Computed values

- amorphous InGaZnO4 (cooled at 3 K/ps), O atom (bonded to 2 In, 1 Ga and 1 Zn; 3.27 Å from the defect) at an O vacancy holding one H (charge -1; as H on metal; the missing O was bonded to 1 Ga and 3 Zn; nearest metals Zn at 2.0 Å, Ga at 2.0 Å, In at 2.1 Å, Zn at 2.8 Å and Ga at 2.9 Å): HSE06 on r2SCAN geometries (remark: such values missed their lab check; a learned potential made the glass; metals trap two of the electrons, and in HSE06 such forms are almost never as stable as charge +1) electric quadrupole coupling constant C_Q of the O-17 nucleus 3.94 MHz
- ferroelectric LiNbO3 [R3c], Cl on O's site: HSE06 (remark: the host's gap is unsure; this method missed its lab check) (+1/0) defect level above the top of the valence band 4.54 eV, (+1/0) defect level below the bottom of the conduction band 0.69 eV
- gas-phase reaction MoH2Cp2 + cyclo[OSiH2OSiH2OSiH2] → MoH(OSiH2OSiH2OSiH3)Cp2, second reactant: a molecular model of a siloxane ring of three Si; surface modeled: silica: PBE0-D3(BJ)//ωB97X-D3(BJ) (remark: not checked against measurements) heat of reaction ΔH at 298 K 76.7 kJ/mol
- diamond cubic Si [Fd-3m], Tl on Si's site: DD-RSH-CAM (remark: spin-orbit coupling matters here, and is left out; may be too deep; a charge may not be stable; this method missed its lab check) (0/−1) defect level above the top of the valence band 0.45 eV, (0/−1) defect level below the bottom of the conduction band 0.64 eV; vs measured: Si (Fd-3m): defect level above the valence band 0.26 eV (for Tl, acceptor, thermal activation energy), defect level above the valence band 0.26 eV (for Tl, 300 K, acceptor)
- bare TiN(100) surface, etch step *NH2 + *NH → *N + NH3(g) (NH3 forming from NH2 and a neighbouring NH; once the site has reacted with 3 HCl), 1.16 nm² cell: r2SCAN+rVV10 (remark: the initial surface has a lower form; the initial surface may have a lower form) ZPE correction to ΔE_r to the separated products -0.07 eV
- Co(iPr-amd)2 adsorbed on Co(0001), iPr-amd: N,N'-diisopropylacetamidinate: RPBE//rev-vdW-DF2 (remark: the same calculation in rev-vdW-DF2 missed its lab check; may be bound too weakly, as this method favours another spin) adsorption energy (negative values indicate binding) 1.28 eV, formation energy referenced to solid Co and gas-phase CH4, NH3 and H2 19.72 eV
- alpha-beryllium oxide, substitutional carbon impurity at the beryllium site, charge +2: r²SCAN on-site spring constant k_min of carbon in the most compliant direction 38.3 eV/Å², on-site force constant of C along the intermediate principal axis 39.4 eV/Å², C self-force constant along the stiffest principal axis 39.4 eV/Å²
- P3V5 [P63/mcm]: rev-vdW-DF2 (remark: not checked against measurements) E_form (from solid V and black phosphorus) -0.80 eV/atom
- monoclinic gallium(III) oxide, hydrogen interstitial, charge +1, Cs symmetry: HSE06 at r2SCAN's lattice d(H–O) at the defect 1.053 Å, H···O distance from the defect H atom to the nearest acceptor it points toward 1.414 Å
- one Mo atom on free-standing monolayer h-BN with a divacancy, where it lands: r2SCAN+rVV10 net atomic charge of Mo from Bader analysis 1.14 e, atomic moment of molybdenum by Hirshfeld analysis 1.85 μ_B, total spin moment of the cell 2 μ_B, closest Mo–N distance 2.00 Å, closest Mo–B distance 2.25 Å
- reaction Al(C2H5)3* → Al(C2H5)2* + C2H5* on Al-terminated RuAl(100) precovered with 4.7 C2H5 per nm², 1.07 nm² cell: harmonic transition-state theory on rev-vdW-DF2 (remark: this method missed its lab check on clean surfaces' barriers; the barrier may be too high, as the path starts above the reactants' lowest state; the layer rearranges into a higher form than its reference, and a lower one may exist; may be too fast, as any rise to the separated fragments isn't counted) log10 of the rate constant of the forward reaction in s⁻¹ at 200 °C -7.4, log10 of the rate constant of the forward reaction in s⁻¹ at 300 °C -4.5, log10 of the rate constant of the forward reaction in s⁻¹ at 400 °C -2.4, log10 of the reactive uptake coefficient at 300 °C, excluding site blocking by the layer -16.9
- Cl on Se's site in free-standing monolayer 1T-SnSe2: HSE06 (remark: depends on the cell's size; a lower bound, as the guest's own compounds aren't counted; not checked against measurements) neutral-state formation energy, Sn-rich, relative to Cl2 gas for Cl -1.11 eV, neutral-state formation energy, Se-rich, relative to Cl2 gas for Cl -0.50 eV
- α-quartz silica, phosphorus–gallium defect pair (P_Si–Ga_Si), charge -1, spin 1/2, about C1 symmetry, nucleus: P with 4 O at 1.54 to 1.70 Å, part of the defect and with the most spin: PBEsol on HSE06 geometries (remark: this charge is never the stable one) atomic spin population (Voronoi partitioning) 0.491 electrons
- amorphous ternary oxide containing gallium and zinc in a mole ratio of 2 to 1, O atom (neighbours Ga at 1.91 Å (which has 4 O), Ga at 1.94 Å (4 O), Ga at 1.96 Å (4 O); 2.22 Å from the defect) at an O vacancy (charge +1; the missing O was bonded to 3 Ga; nearest metals Ga at 1.6 Å, Ga at 1.8 Å, Ga at 1.9 Å, Ga at 3.3 Å and Zn at 3.5 Å): r²SCAN (remark: not checked against measurements; a learned potential made the glass; it may ionize in a larger cell; this form is never the stable one in HSE06) oxygen-17 isotropic hyperfine coupling (HFC) -121 MHz, smallest-magnitude principal value of the ¹⁷O hyperfine tensor -112 MHz, ¹⁷O hyperfine tensor eigenvalue of second-largest magnitude -112 MHz, ¹⁷O hyperfine tensor eigenvalue of greatest magnitude -139 MHz
- reaction 1/2 [RuF5]2(g) + 5/8 Si2H6(g) → Ru(s) + 5/4 SiF4(g) + 15/8 H2(g): rev-vdW-DF2 (remark: this method missed its lab check, putting depositions too far uphill) electronic reaction energy ΔE_r -9.98 eV, ΔG_rxn (200 °C, each gas at 1 bar) -11.07 eV, ΔG_rxn (300 °C, each gas at 1 bar) -11.28 eV, ΔG_rxn (400 °C, each gas at 1 bar) -11.49 eV
- Rh (rhodium metal) [Fm-3m], (301)-oriented surface, unreconstructed, vicinal to (100): GGA-PBEsol (remark: not checked against measurements) electron work function 4.82 eV; vs measured: Rh (fcc, Fm-3m): work function 4.98 eV (298 K)